Relaxed structures from a DFT study of interstitial P in Bi3SbTe6 (R-3m)

They can include metastable forms and reference structures, such as a clean host or a free molecule. Learned potentials proposed many of the starting structures, and made any amorphous part.

A periodic cell (Bi18PSb6Te36, charge +5), relaxed in r2SCAN+rVV10 with forces of up to 0.12 eV/Å left:
61
Lattice="-4.3691 -2.5225 -10.4233 8.7383 5.045 -10.4233 0 -15.1351 0" pbc="T T T"
Bi 4.177 -0.093 -18.875
Sb 4.355 -7.565 -18.793
Te 4.382 -9.983 -17.129
Te 2.25 -6.328 -17.077
Te 2.097 1.202 -17.066
Te 4.31 -2.518 -17.014
P 6.584 1.266 -14.905
Te -0.029 -4.986 -14.273
Te 4.481 2.538 -14.269
Te 0.03 -12.628 -14.209
Te 2.234 -8.817 -14.222
Te 6.527 -8.79 -14.201
Te 4.408 -5.109 -14.223
Te 2.123 -1.214 -14.2
Te 6.617 -1.169 -14.165
Bi -2.205 -11.305 -12.59
Sb 4.407 -7.598 -12.603
Bi 0.025 -7.501 -12.562
Bi 2.202 -3.8 -12.567
Sb 0.005 -15.07 -12.519
Bi 2.03 -11.239 -12.31
Bi 6.573 -11.2 -12.303
Bi 6.562 -3.986 -12.324
Bi -1.997 -3.657 -12.294
Bi 4.231 -0.062 -12.346
Te 2.18 -13.864 -10.451
Te -2.166 -13.811 -10.454
Te -0.012 -10.044 -10.466
Te -2.201 -6.315 -10.469
Te 2.243 -6.315 -10.451
Te 6.579 -6.335 -10.462
Te 0.062 -2.484 -10.477
Te 4.353 -2.507 -10.482
Te -4.363 -17.637 -10.417
Te 4.383 -10.064 -10.444
Te 6.552 1.265 -10.422
Sb 0.27 -5.168 -8.594
Bi -2.147 -16.156 -8.501
Sb 4.316 -12.61 -8.39
Bi 2.177 -8.839 -8.351
Bi 6.525 -1.281 -8.376
Bi -0.03 -12.552 -8.345
Bi 6.516 -8.891 -8.299
Bi -2.274 -8.788 -8.3
Bi 4.433 -5.107 -8.349
Bi 2.221 -1.199 -8.328
Te -2.036 -3.825 -6.94
Te 0.027 -7.478 -6.717
Te 2.14 -3.838 -6.749
Te -0.005 -15.097 -6.641
Te -2.24 -11.366 -6.649
Te 2.245 -11.374 -6.649
Te 4.364 -7.56 -6.588
Te 4.379 0.08 -6.646
Te -0.01 -10.081 -3.846
Te 2.125 -6.233 -3.772
Te -0.044 -2.598 -3.766
Te 2.283 1.289 -3.766
Bi 0.071 -12.577 -2.106
Sb 0.128 -5.095 -1.847
Te 0.016 -7.535 -0.053

A periodic cell (Bi18PSb6Te36, charge +2, atomic moments summing to 0.6 μB), relaxed in r2SCAN+rVV10 with forces of up to 0.20 eV/Å left:
61
Lattice="-4.3691 -2.5225 -10.4233 8.7383 5.045 -10.4233 0 -15.1351 0" pbc="T T T"
Bi 4.526 -0.073 -18.89
Sb 4.356 -7.562 -18.797
Te 2.077 -13.873 -17.206
Te 4.375 -10.015 -17.127
Te 2.214 -6.358 -17.079
Te 4.336 -2.498 -16.983
P 1.654 -11.996 -15.583
Te 0.031 -5.06 -14.263
Te 6.481 -8.815 -14.162
Te 4.354 -5.125 -14.207
Te 6.589 -1.168 -14.195
Te 4.307 -12.555 -14.118
Te 2.204 -8.885 -14.102
Te 2.122 -1.235 -14.119
Te -0.076 -12.786 -13.977
Bi 0.045 -7.562 -12.484
Sb 4.376 -7.558 -12.452
Bi -2.16 -3.849 -12.51
Bi 2.217 -3.819 -12.464
Bi 6.515 -3.732 -12.519
Bi 4.382 0.025 -12.434
Bi 6.577 3.772 -12.427
Bi -2.377 -11.222 -12.337
Sb -0.004 -0.258 -12.285
Bi 2.188 -11.348 -12.19
Te 6.545 -6.246 -10.471
Te -2.201 -13.883 -10.401
Te -0.074 -10.071 -10.351
Te 4.352 -10.083 -10.4
Te -2.177 -6.324 -10.356
Te 2.168 -6.321 -10.411
Te 0.015 -2.599 -10.387
Te -4.308 -2.527 -10.434
Te 4.362 -2.498 -10.42
Te 8.682 -2.48 -10.414
Te 6.54 1.275 -10.374
Te 2.161 1.203 -10.325
Bi 6.609 -8.738 -8.589
Sb 4.179 -12.659 -8.434
Bi 2.152 -8.841 -8.376
Bi 4.34 -5.013 -8.418
Bi -2.169 -1.258 -8.363
Bi -0.061 -12.643 -8.333
Bi -2.245 -8.855 -8.263
Sb 0.009 -5.117 -8.267
Bi 2.13 -1.317 -8.255
Bi 6.48 -1.219 -8.279
Te 4.422 -7.575 -6.71
Te -2.27 -11.412 -6.602
Te 2.196 -11.378 -6.639
Te 0 -7.539 -6.583
Te 2.152 -3.858 -6.578
Te -2.124 -3.815 -6.637
Te 4.319 0.082 -6.601
Te -0.023 -15.141 -6.54
Te -0.013 -10.062 -3.8
Te -0.023 -2.579 -3.763
Te 2.099 -6.256 -3.712
Te 2.257 1.258 -3.711
Bi -0.006 -12.59 -2.055
Sb -0.033 -5.002 -2.015

A periodic cell (Bi18PSb6Te36, charge +2, atomic moments summing to 0.6 μB), relaxed in r2SCAN+rVV10 with forces of up to 0.23 eV/Å left:
61
Lattice="-4.3691 -2.5225 -10.4233 8.7383 5.045 -10.4233 0 -15.1351 0" pbc="T T T"
Te 4.37 -5.111 -20.83
Sb 4.335 -7.636 -18.788
Bi 4.36 -0.07 -18.792
Te 2.147 -13.885 -17.087
Te 4.36 -10.068 -17.074
Te 2.222 -6.348 -17.111
Te 4.324 -2.584 -17.03
Te 4.366 -12.613 -14.273
Te 0.032 -12.71 -14.181
Te 2.215 -8.792 -14.239
Te 6.444 -8.811 -14.184
Te 4.345 -5.091 -14.244
Te -0.048 -5.046 -14.242
Te 2.119 -1.181 -14.164
Te 6.59 -1.248 -14.229
Bi -2.143 -11.404 -12.542
Bi 6.531 -11.361 -12.474
Bi 2.226 -11.305 -12.513
Bi 0.01 -7.57 -12.51
Sb 4.313 -7.537 -12.483
Bi 2.167 -3.779 -12.521
Bi 6.552 -3.796 -12.544
Bi 4.417 0.017 -12.504
Bi -2.23 -4.052 -12.32
Sb 0.24 0.123 -12.253
Te 4.359 -10.043 -10.46
Te 2.154 -6.277 -10.478
Te 4.365 -2.544 -10.453
Te -2.209 -13.89 -10.414
Te 2.247 -13.831 -10.398
Te -0.027 -10.105 -10.44
Te -2.216 -6.432 -10.388
Te 6.475 -6.288 -10.434
Te -0.01 -2.536 -10.418
Te 6.562 1.246 -10.436
Te 8.683 4.998 -10.44
Bi -0.075 -12.625 -8.463
Sb 4.459 -12.505 -8.454
Bi 2.16 -8.746 -8.464
Bi 6.686 -1.382 -8.54
Bi 2.14 -1.342 -8.498
Bi 6.518 -8.805 -8.357
Sb -0.068 -5.083 -8.352
Bi -2.26 -1.313 -8.435
Bi -2.195 -8.913 -8.296
Bi 4.29 -5.046 -8.326
Te 2.25 -11.328 -6.746
Te -2.155 -3.834 -6.666
Te 2.076 -3.816 -6.666
Te -0.038 -0.061 -6.688
Te 4.381 0.075 -6.703
Te -2.264 -11.457 -6.64
Te 4.321 -7.584 -6.609
Te -0.003 -7.528 -6.649
P 2.285 1.206 -5.734
Te -0.006 -10.14 -3.829
Te 2.107 -6.308 -3.787
Te -0.03 -2.642 -3.751
Te 2.314 1.249 -3.285
Sb -0.019 -5.093 -2.069
Bi -0.222 -12.551 -1.934

A periodic cell (Bi18PSb6Te36, charge +1), relaxed in r2SCAN+rVV10 with forces of up to 0.10 eV/Å left:
61
Lattice="-4.3691 -2.5225 -10.4233 8.7383 5.045 -10.4233 0 -15.1351 0" pbc="T T T"
Te 4.353 -5.037 -20.818
Sb 4.437 -7.58 -18.87
Bi 4.272 0.011 -18.683
Te 4.444 -10.081 -17.189
Te 2.293 -6.356 -17.227
Te 2.011 -13.876 -16.997
Te 4.314 -2.527 -16.983
P 0.528 -7.681 -14.748
Te 2.723 -8.826 -14.417
Te 4.351 -12.597 -14.256
Te 0.119 -5.114 -14.321
Te -0.034 -12.647 -14.182
Te 6.565 -8.803 -14.18
Te 4.421 -5.112 -14.177
Te 2.125 -1.243 -14.21
Te 6.548 -1.21 -14.168
Bi 2.198 -11.341 -12.498
Bi 6.534 -11.347 -12.483
Bi 2.25 -3.808 -12.463
Bi 6.582 -3.775 -12.475
Sb 0.012 0.002 -12.474
Bi 4.311 0.031 -12.474
Bi -2.246 -11.391 -12.447
Sb 4.523 -7.499 -12.365
Bi -2.218 -3.794 -12.409
Bi -0.318 -7.636 -12.188
Te -2.131 -13.906 -10.457
Te 2.171 -6.349 -10.493
Te 6.607 -6.323 -10.453
Te 0.042 -2.543 -10.479
Te 4.365 -2.501 -10.46
Te 2.151 -13.807 -10.448
Te -0.04 -10.124 -10.402
Te 4.352 -10.077 -10.426
Te -2.396 -6.241 -10.273
Te 6.433 1.341 -10.345
Bi 4.353 -5.066 -8.478
Sb 4.306 -12.607 -8.354
Bi 6.509 -8.869 -8.374
Bi 2.158 -8.843 -8.376
Sb -0.034 -5.055 -8.396
Bi -2.147 -1.312 -8.431
Bi 2.161 -1.271 -8.394
Bi 6.539 -1.22 -8.387
Bi -0.019 -12.681 -8.309
Bi -2.238 -8.813 -8.34
Te -2.264 -11.399 -6.652
Te -0.004 -7.481 -6.661
Te 4.386 -7.549 -6.656
Te -2.104 -3.816 -6.654
Te 2.145 -3.826 -6.721
Te 4.334 0.059 -6.658
Te 2.165 -11.349 -6.626
Te -0.015 -0.044 -6.592
Te -0.002 -10.088 -3.839
Te 2.268 1.241 -3.774
Te -0.025 -2.613 -3.719
Te 1.882 -6.236 -3.604
Bi 0.064 -12.61 -2.081
Sb -0.183 -5.033 -1.94
Te 0.043 -0.029 -0.057

A periodic cell (Bi18PSb6Te36, charge +1), relaxed in r2SCAN+rVV10 with forces of up to 0.14 eV/Å left:
61
Lattice="-4.3691 -2.5225 -10.4233 8.7383 5.045 -10.4233 0 -15.1351 0" pbc="T T T"
Bi 4.655 0.045 -18.867
Sb 4.364 -7.583 -18.815
Te 4.385 -10.071 -17.108
Te 2.242 -6.34 -17.071
Te 4.389 -2.485 -17.073
Te 1.596 -13.761 -16.924
P 3.704 0.271 -16.31
Te 2.308 -8.84 -14.261
Te 0.048 -5.061 -14.287
Te 4.36 2.432 -14.281
Te 6.557 -8.852 -14.233
Te 4.39 -5.122 -14.218
Te 6.598 -1.232 -14.165
Te -0.089 -12.68 -14.074
Te 2.088 -1.223 -14.076
Bi 2.209 -11.343 -12.5
Bi 0.066 -7.58 -12.549
Sb 4.416 -7.598 -12.517
Bi -2.125 -3.83 -12.494
Bi 2.2 -3.84 -12.478
Bi 6.589 -3.797 -12.512
Bi 6.605 3.768 -12.487
Bi -2.23 -11.345 -12.426
Sb -0.079 -0.047 -12.406
Bi 4.414 -0.005 -12.376
Te 4.393 -10.131 -10.468
Te -2.048 -6.376 -10.515
Te 2.293 -6.395 -10.499
Te 6.582 -6.343 -10.452
Te -2.242 -13.884 -10.395
Te 0.016 -10.12 -10.434
Te 0.022 -2.57 -10.428
Te 4.39 -2.56 -10.409
Te 8.699 -2.527 -10.396
Te 2.151 1.239 -10.407
Te 6.587 1.283 -10.383
Sb 0.172 -5.109 -8.479
Sb 4.219 2.405 -8.545
Bi -0.049 -12.658 -8.361
Bi -2.142 -8.874 -8.436
Bi 2.22 -8.867 -8.397
Bi 6.565 -8.81 -8.443
Bi 4.421 -5.087 -8.385
Bi -2.124 -1.257 -8.391
Bi 2.185 -1.31 -8.385
Bi 6.535 -1.262 -8.399
Te -1.844 -3.866 -6.763
Te -2.25 -11.389 -6.657
Te 2.18 -11.421 -6.701
Te 0.042 -7.536 -6.706
Te 2.194 -3.864 -6.681
Te 4.356 0.066 -6.692
Te 4.399 -7.6 -6.636
Te 0.014 -0.034 -6.604
Te 0.02 -10.089 -3.852
Te 2.12 -6.303 -3.768
Te 0.04 -2.623 -3.772
Te 2.262 1.273 -3.767
Bi 0.007 -12.598 -2.093
Sb 0.039 -5.063 -2.043
Te 0.028 -0.01 -0.066

A periodic cell (Bi18PSb6Te36, charge -1), relaxed in r2SCAN+rVV10:
61
Lattice="-4.3691 -2.5225 -10.4233 8.7383 5.045 -10.4233 0 -15.1351 0" pbc="T T T"
Te 4.367 -12.532 -20.775
Sb 4.335 -7.565 -18.782
Bi 4.404 0.013 -18.781
Te 4.488 -2.611 -17.204
Te 2.131 -13.841 -17.126
Te 4.294 -9.975 -17.015
Te 2.168 -6.253 -17.022
Te 3.099 -0.946 -14.671
Te 0.035 -12.772 -14.188
Te 4.474 -12.516 -14.183
Te 2.227 -8.777 -14.183
Te 6.46 -8.712 -14.156
Te -0.1 -5.143 -14.155
Te 4.258 -4.999 -14.14
Te 6.731 -1.176 -14.077
P 0.913 -1.787 -14
Bi -2.157 -11.404 -12.477
Bi 2.214 -11.367 -12.485
Sb 4.317 -7.468 -12.452
Sb -0.14 -15.206 -12.401
Bi 6.565 -11.253 -12.432
Bi 0.005 -7.611 -12.416
Bi -2.247 -3.791 -12.398
Bi 6.523 -3.771 -12.444
Bi 1.946 -3.743 -12.409
Bi 4.527 0.12 -12.339
Te 2.164 -13.881 -10.427
Te 0.068 -10.172 -10.444
Te 4.357 -10.029 -10.444
Te -2.12 -6.286 -10.368
Te 6.471 -6.218 -10.379
Te 4.307 -2.495 -10.425
Te 6.66 1.347 -10.362
Te -2.308 -13.828 -10.257
Te 2.143 -6.317 -10.314
Te -0.113 -2.531 -10.282
Sb 4.333 -12.601 -8.451
Bi -2.142 -8.884 -8.476
Bi 6.476 -8.796 -8.377
Bi 2.12 -1.252 -8.38
Bi 6.523 -1.279 -8.449
Bi -2.249 -16.363 -8.259
Bi -0.031 -12.631 -8.306
Bi 2.165 -8.813 -8.341
Sb -0.016 -5.058 -8.324
Bi 4.326 -5.025 -8.288
Te 4.363 0.089 -6.772
Te -2.262 -11.359 -6.633
Te 2.251 -11.407 -6.63
Te 4.333 -7.558 -6.557
Te -0.017 -7.542 -6.623
Te -2.125 -3.806 -6.569
Te 2.104 -3.777 -6.604
Te -0.02 -15.122 -6.54
Te -0.018 -10.066 -3.806
Te 2.052 -13.801 -3.655
Te 2.16 -6.313 -3.731
Te -0.01 -2.569 -3.721
Bi -0.106 -12.533 -1.966
Sb 0.084 -5.044 -1.976
Te 0.028 -7.577 -0.035

A periodic cell (Bi18PSb6Te36, charge -1), relaxed in r2SCAN+rVV10 with forces of up to 0.12 eV/Å left:
61
Lattice="-4.3691 -2.5225 -10.4233 8.7383 5.045 -10.4233 0 -15.1351 0" pbc="T T T"
Sb 4.363 -7.642 -18.841
Bi 4.416 -0.02 -18.792
Te 4.412 -10.087 -17.089
Te 2.243 -6.337 -17.111
Te 4.242 -2.559 -17.065
Te 2.154 1.235 -17.076
Te 0.025 -5.035 -14.293
Te 4.403 2.534 -14.267
Te -0.008 -12.578 -14.25
Te 2.256 -8.77 -14.24
Te 6.583 -8.814 -14.237
Te 4.401 -5.088 -14.246
Te 2.138 -1.134 -14.214
Te 6.506 -1.133 -14.005
Bi 2.206 -3.729 -12.569
Sb 0.018 -15.103 -12.473
Bi 2.215 -11.306 -12.538
Sb 4.441 -7.571 -12.529
Bi 0.058 -7.53 -12.464
Bi -2.124 -3.786 -12.513
Bi 6.596 3.795 -12.521
Bi -2.156 -11.355 -12.433
Bi 6.545 -3.78 -12.432
Bi 4.336 0.102 -12.365
Te 4.46 -10.087 -10.558
Te 2.301 -6.257 -10.581
Te 0.05 -2.392 -10.573
Te 6.553 -6.358 -10.466
Te 4.309 -2.495 -10.459
Te -2.178 -13.899 -10.374
Te 2.126 -13.739 -10.402
Te 0.008 -10.045 -10.412
Te -2.119 -6.308 -10.4
Te -4.296 -2.603 -10.415
Te 8.667 -2.568 -10.436
Te 6.524 1.313 -10.357
Bi 2.297 -8.723 -8.491
Sb 0.223 -4.993 -8.495
Sb 4.335 -12.543 -8.374
Bi -2.33 -8.903 -8.405
Bi 6.628 -8.866 -8.412
Bi 4.441 -5.032 -8.433
Bi -2.126 -1.332 -8.356
Bi 6.493 -1.244 -8.41
Bi 2.19 -1.137 -8.41
Bi -0.005 -12.587 -8.344
P 1.195 -6.805 -6.924
Te 2.225 -3.658 -6.759
Te -2.332 -11.453 -6.695
Te 2.199 -11.24 -6.66
Te 4.504 -7.577 -6.702
Te -1.987 -3.925 -6.686
Te 4.347 0.138 -6.663
Te 0.004 -15.126 -6.579
Te -0.832 -7.868 -6.108
Te 2.264 -13.824 -3.776
Te 0.064 -2.642 -3.779
Te 0.005 -10.171 -3.72
Te 2.106 -6.256 -3.633
Bi 0.069 -12.631 -1.988
Sb 0.045 -5.008 -1.911

A periodic cell (Bi18PSb6Te36, charge -1), relaxed in r2SCAN+rVV10:
61
Lattice="-4.3691 -2.5225 -10.4233 8.7383 5.045 -10.4233 0 -15.1351 0" pbc="T T T"
Sb 4.357 -7.497 -18.938
Bi 4.381 -0.028 -18.837
Te 4.428 -9.845 -17.235
Te 2.056 1.184 -17.172
Te 2.238 -6.39 -17.069
Te 4.309 -2.491 -16.981
Te 4.485 2.591 -15.504
Te 0.035 -5.072 -14.288
Te 0.055 -12.687 -14.155
Te 2.295 -8.929 -14.169
Te 6.512 -8.866 -14.177
Te 4.396 -5.133 -14.238
Te 2.147 -1.184 -14.155
Te 6.527 -1.124 -14.172
P 4.349 2.508 -13.12
Bi -2.196 -11.323 -12.508
Bi 0.059 -7.576 -12.527
Sb 4.382 -7.571 -12.477
Bi -2.169 -3.798 -12.523
Bi 2.205 -3.815 -12.508
Bi 6.578 -3.735 -12.527
Sb 0.011 0.005 -12.432
Bi 4.319 -0.069 -12.253
Bi 6.622 3.822 -12.278
Bi 2.103 -11.365 -12.25
Te -2.195 -13.818 -10.465
Te 2.26 -6.368 -10.536
Te -2.164 -6.309 -10.479
Te 6.566 -6.291 -10.476
Te 0.042 -2.565 -10.465
Te -4.26 -2.46 -10.378
Te 2.059 1.184 -10.371
Te 4.372 -10.053 -10.337
Te -0.115 -10.045 -10.313
Te 4.351 -2.649 -10.314
Te 6.586 1.242 -10.338
Sb 0.055 -5.1 -8.513
Bi 6.539 -8.809 -8.413
Bi -2.077 -1.2 -8.428
Sb 4.326 2.494 -8.404
Bi -0.053 -12.613 -8.325
Bi -2.248 -8.796 -8.347
Bi 2.146 -8.842 -8.309
Bi 4.368 -5.118 -8.345
Bi 2.157 -1.31 -8.325
Bi 6.522 -1.293 -8.308
Te -1.944 -3.857 -6.812
Te -2.298 -11.354 -6.661
Te 2.123 -3.883 -6.661
Te 2.22 -11.378 -6.636
Te 4.371 -7.639 -6.558
Te -0.046 -7.49 -6.646
Te 4.362 0.041 -6.636
Te 0.018 0.012 -6.527
Te -0.003 -10.046 -3.865
Te 2.122 -6.246 -3.812
Te -0.054 -2.543 -3.752
Te 2.242 1.293 -3.792
Bi -0.001 -12.594 -2.099
Sb 0.003 -5.038 -2.054
Te -0.015 -7.476 -0.114

A periodic cell (Bi36PSb12Te72, charge -1), relaxed in r2SCAN+rVV10:
121
Lattice="-4.3691 -12.6126 10.4233 -13.1074 2.5225 10.4233 -13.1074 -2.5225 -10.4233" pbc="T T T"
Te -13.091 -2.511 -10.379
Te -15.362 -3.814 -6.657
Te -13.052 -2.517 -3.789
Te -15.35 -6.279 -3.715
Te -17.465 -2.599 -3.721
Te -8.767 -2.472 -3.588
Bi -15.256 -1.281 -2.056
Bi -15.297 -8.834 -2.009
Sb -17.462 -5.042 -1.975
Bi -13.094 -5.038 -2.036
Sb -8.751 -5.048 -1.968
Bi -19.656 -1.256 -2.019
Bi -10.947 -1.234 -1.947
Bi -6.537 -1.234 -1.92
Te -15.218 -3.807 -0.059
Te -15.281 -11.351 0.025
Te -19.657 -11.345 0.039
Te -17.48 -7.562 0.009
Te -13.112 -7.565 0.024
Te -8.744 -7.515 -0.009
Te -19.671 -3.76 0.008
Te -10.88 -3.803 -0.002
Te -6.546 -3.776 0.044
Te -21.816 -0.015 0.021
Sb -22.038 -2.634 1.875
Bi -15.24 -13.875 2.046
Sb -17.456 -10.078 2.031
Bi -24.113 -6.374 2.006
Bi -19.658 -6.278 2.024
Bi -15.319 -6.264 2.049
Bi -10.925 -6.299 2.046
Bi -26.315 -2.556 2.032
Sb -13.045 -2.517 2.01
Sb -4.381 -2.516 2.027
Bi -17.373 -2.432 2.029
Bi -19.638 -13.846 2.082
Bi -21.834 -10.094 2.052
Bi -13.08 -10.131 2.066
Bi -6.568 -6.286 2.053
Bi -8.729 -2.533 2.06
Te -21.963 -5.061 3.634
Te -24.116 -8.88 3.737
Te -10.855 -8.851 3.746
Te -19.591 -8.844 3.733
Te -15.343 -8.85 3.735
Te -13.112 -4.974 3.741
Te -24.097 -1.353 3.651
Te -15.11 -1.334 3.708
P -18.544 -0.639 3.654
Te -13.035 -12.659 3.803
Te -21.827 -12.592 3.833
Te -17.428 -12.522 3.755
Te -6.61 -8.839 3.754
Te -26.231 -5.06 3.804
Te -17.522 -4.984 3.787
Te -8.746 -5.046 3.815
Te -4.375 -4.975 3.753
Te -10.973 -1.297 3.759
Te -6.491 -1.295 3.762
Te -20.65 -1.701 4.19
Te -13.124 -7.583 6.629
Te -21.845 -7.537 6.624
Te -8.743 0.006 6.65
Te -24.1 -11.303 6.705
Te -19.592 -11.314 6.687
Te -15.352 -11.314 6.731
Te -10.857 -11.316 6.747
Te -6.623 -11.327 6.749
Te -17.516 -7.664 6.697
Te -26.224 -7.639 6.712
Te -8.746 -7.646 6.719
Te -4.37 -7.575 6.66
Te -15.312 -3.782 6.661
Te -11.005 -3.762 6.698
Te -6.491 -3.752 6.717
Te -23.908 -3.71 6.685
Te -13.137 -0.065 6.727
Te -17.488 0.023 6.744
Te -19.708 -3.829 6.758
Bi -21.848 -10.054 8.369
Sb -17.487 -10.087 8.418
Bi -13.116 -10.067 8.414
Bi -4.368 -10.089 8.425
Bi -24.023 -6.304 8.39
Bi -19.669 -6.324 8.431
Bi -15.313 -6.316 8.364
Bi -10.955 -6.31 8.4
Bi -6.549 -6.309 8.408
Bi -17.487 -2.541 8.424
Sb -13.148 -2.544 8.388
Bi -8.743 -2.503 8.406
Bi -10.907 1.257 8.422
Sb -26.205 -10.081 8.456
Sb -8.739 -10.083 8.451
Bi -15.31 1.241 8.472
Te -11.065 -1.343 10.331
Te -21.794 -12.588 10.357
Te -24.011 -8.75 10.372
Te -15.315 -8.835 10.443
Te -13.182 -5.091 10.391
Te -8.763 -5.056 10.417
Te -15.347 -1.305 10.422
Te -17.511 -12.594 10.486
Te -13.12 -12.579 10.495
Te -8.717 -12.583 10.501
Te -19.671 -8.852 10.476
Te -10.928 -8.825 10.457
Te -17.488 -5.072 10.456
Sb -13.124 -7.578 12.428
Sb -21.818 -7.499 12.429
Bi -23.862 -11.316 12.467
Bi -19.606 -11.308 12.472
Bi -15.309 -11.331 12.488
Bi -10.907 -11.325 12.508
Bi -17.481 -7.578 12.48
Bi -15.303 -3.794 12.485
Te -21.802 -9.871 14.141
Te -13.12 -10.007 14.185
Te -15.236 -6.35 14.176
Te -17.48 -10.077 14.269
Te -15.234 -8.787 17.152

A periodic cell (Bi36PSb12Te72, charge +1), relaxed in r2SCAN+rVV10:
121
Lattice="-4.3691 -12.6126 10.4233 -13.1074 2.5225 10.4233 -13.1074 -2.5225 -10.4233" pbc="T T T"
Te -15.34 -3.824 -6.774
Te -12.52 -2.192 -5.228
Te -15.289 -6.246 -3.762
Te -17.408 -2.553 -3.759
Te -10.884 -6.258 -3.708
Te -8.819 -2.61 -3.664
P -13.078 -2.51 -2.897
Bi -15.286 -8.836 -2.099
Sb -17.435 -5.027 -2.105
Bi -19.654 -1.259 -2.096
Sb -8.733 -5.048 -1.977
Bi -6.579 -1.303 -2.034
Bi -13.095 -5.119 -1.909
Bi -15.339 -1.229 -1.897
Bi -10.907 -1.259 -1.789
Te -17.459 -7.505 -0.058
Te -19.594 -3.803 -0.06
Te -15.287 -11.337 -0.036
Te -13.107 -7.627 0.044
Te -8.749 -7.588 0.034
Te -15.299 -3.794 0.032
Te -6.582 -3.804 -0.011
Te -21.826 -0.011 -0.037
Te -4.396 -0.011 -0.026
Te -10.907 -3.818 0.097
Sb -17.478 -9.905 1.846
Sb -21.689 -2.623 1.844
Bi -19.724 -13.855 1.943
Bi -15.251 -13.855 1.877
Bi -26.237 -2.595 1.927
Bi -21.845 -10.09 2.009
Bi -24.033 -6.314 1.992
Bi -19.64 -6.293 2.021
Bi -6.561 -6.303 2.043
Sb -4.37 -2.525 2.031
Bi -13.102 -10.132 2.076
Bi -15.269 -6.279 2.079
Bi -10.902 -6.338 2.097
Bi -17.438 -2.522 2.079
Sb -13.088 -2.513 2.056
Bi -8.711 -2.532 2.082
Te -17.523 -12.375 3.527
Te -23.859 -1.442 3.521
Te -15.378 -8.867 3.706
Te -6.621 -8.863 3.737
Te -24.07 -8.848 3.714
Te -19.569 -8.84 3.679
Te -26.201 -5.048 3.749
Te -21.822 -4.97 3.676
Te -4.353 -4.975 3.731
Te -19.739 -1.33 3.705
Te -13.175 -12.655 3.801
Te -21.784 -12.574 3.8
Te -10.872 -8.903 3.771
Te -8.724 -5.062 3.826
Te -17.477 -5.05 3.809
Te -13.099 -4.985 3.775
Te -15.232 -1.291 3.778
Te -10.969 -1.298 3.769
Te -6.449 -1.284 3.767
Te -21.841 -7.578 6.638
Te -13.124 -7.596 6.641
Te -4.363 -7.57 6.591
Te -6.466 -3.743 6.644
Te -17.522 -0.018 6.617
Te -8.729 0.006 6.593
Te -24.064 -11.302 6.679
Te -19.571 -11.338 6.734
Te -10.9 -11.339 6.704
Te -6.639 -11.325 6.677
Te -17.49 -7.661 6.718
Te -26.193 -7.637 6.672
Te -8.751 -7.649 6.68
Te -19.762 -3.771 6.697
Te -15.257 -3.771 6.694
Te -10.99 -3.765 6.678
Te -13.125 -0.081 6.678
Te -15.385 -11.368 6.779
Bi -4.381 -10.091 8.349
Bi -6.552 -6.317 8.338
Bi -8.739 -2.525 8.336
Bi -10.924 1.249 8.349
Sb -26.203 -10.089 8.385
Bi -21.833 -10.073 8.412
Bi -13.129 -10.094 8.41
Sb -8.764 -10.109 8.406
Bi -24.006 -6.314 8.397
Bi -19.678 -6.32 8.411
Bi -15.293 -6.328 8.399
Bi -10.939 -6.327 8.383
Bi -17.515 -2.529 8.381
Sb -13.129 -2.537 8.399
Bi -15.335 1.239 8.362
Sb -17.471 -10.093 8.451
Te -24.034 -8.835 10.428
Te -10.918 -8.829 10.432
Te -6.554 -8.808 10.376
Te -17.486 -5.053 10.427
Te -13.105 -5.049 10.415
Te -8.722 -5.041 10.387
Te -15.323 -1.286 10.38
Te -10.895 -1.279 10.366
Te -21.892 -12.591 10.475
Te -17.489 -12.584 10.524
Te -13.03 -12.573 10.541
Te -19.677 -8.829 10.465
Te -15.288 -8.832 10.457
Sb -21.845 -7.568 12.435
Sb -13.097 -7.565 12.427
Bi -15.283 -3.789 12.443
Bi -24.061 -11.332 12.499
Bi -19.671 -11.319 12.522
Bi -15.28 -11.328 12.512
Bi -10.885 -11.323 12.495
Bi -17.474 -7.576 12.476
Te -21.882 -10.013 14.191
Te -13.072 -9.989 14.186
Te -15.219 -6.332 14.152
Te -17.479 -10.073 14.256
Te -15.225 -8.791 17.092
Te -17.489 -10.1 20.794
